Simulation summary

Compound, Space group, Case, Theory, Remark, Result
ordered Ba2.5Sr0.5Ti2O7, "Amm2, #38", -, DFT (PBEsol), -, me* 0.61 m_0
MoTiSe4, "Cm, #8", "neutral Mo-on-Ti antisite defect, 36-atom supercell", DFT (r2SCAN), -, electronic density of states near the Fermi level (within about 0.4 eV) 0.494 states/eV per atom
Pt6CaB2 (10-11), "P6/mmm, #191", 10.8-Å-thick slab, hybrid DFT (HSE06), -, electronic density of states near the Fermi level (within about 0.2 eV) 0.356 states/eV per atom
Zr5S2 (001), "C2/c, #15", 6.4-Å-thick slab, DFT-LDA, doubtful: it includes the strain energy of another functional's geometry, surface formation energy 1.84 J/m²
Ba6Zn2HgIn3, Immm, -, optB88-vdW, doubtful: it includes the strain energy of another functional's geometry, mixing enthalpy with respect to Fm-3m Ba2ZnIn and Fm-3m Ba2HgIn 0.032 meV per atom
ZnIr4Nb5, "P4/mmm, #123", "vanadium substitutional on Nb (site 2 of 3), 1 in every 20 substituted", BEEF-vdW, doubtful: it includes the strain energy of another functional's geometry, substitution energy E_sub 0.28 eV
ordered Sc0.25In0.75N, "R3m, #160", "S substitutional on N (site 2 of 4), 1 in every 16 substituted", hybrid DFT (HSE06), -, computed maximum gap around the Fermi energy 1.093 eV; computed energy gap between occupied and unoccupied states 0.000 eV
Ni2AuIn, P6mm, "(10-10) surface, 10.2 Å film", DFT (PBEsol), -, surface formation energy 1.36 J/m²
SnPd6Ca2 (0001), "P-3m1, #164", 6.0-Å-thick slab, r2SCAN+D3(BJ)+SOC, -, electronic density of states near the Fermi level (within about 0.2 eV) 0.252 states/eV per atom
NbZrHf2N3, "R3m, #160", -, r2SCAN+rVV10+SOC, -, V/N 13.0 Å^3/atom
Cu2BaTe2 (010), "Pnma, #62", 4.4-Å-thick slab, DFT-LDA, -, conduction band minimum below the vacuum level 2.56 eV
InSc6YN8, "P4/mmm, #123", "neutral Sc vacancy (site 3 of 3), 32-atom supercell, elemental reference states", DFT (r2SCAN), -, formation enthalpy 9.86 eV
Zn4RhY, "F-43m, #216", -, SOGGA, -, longitudinal sound speed in the polycrystalline material 5.154 km s⁻¹; transverse sound velocity vt of the polycrystalline aggregate 2.910 km s⁻¹; θD from the mean sound velocity 391.0 K
ordered Li4Zn0.5Cd0.5N2, "P2/m, #10", -, DFT (PBEsol), -, hole eff. mass (directional harmonic avg.) 1.177 m_0; polycrystalline shear modulus in the Voigt-Reuss-Hill approximation 43.97 GPa; Young's modulus (Voigt–Reuss–Hill average) 108.4 GPa; highest zone-center phonon frequency of the computed cell 680.0 cm⁻¹; median photon energy of the optical transitions 4.154 eV; mixing enthalpy with respect to R-3m Li4ZnN2 and R-3m Li4CdN2 7.204 meV per atom
Cr5Ba5O14, "P-3m1, #164", "Mo substitutional on Cr (site 3 of 3), 1 in every 5 substituted", DFT (PBEsol), not the ground state; doubtful: the cell isn't fully relaxed, total magnetization of the cell 8 Bohr magnetons; maximum local spin moment 2.218 Bohr magnetons
IrLa6Te2, "P-62m, #189", -, hybrid DFT (HSE06), -, electronic density of states near the Fermi level (within about 0.4 eV) 0.779 states/eV per atom; polycrystalline shear modulus in the Voigt-Reuss-Hill approximation 27.33 GPa; Young's modulus (Voigt–Reuss–Hill average) 69.76 GPa; elastic stiffness constant C11 83.74 GPa; elastic stiffness constant C12 41.29 GPa; elastic stiffness constant C13 31.12 GPa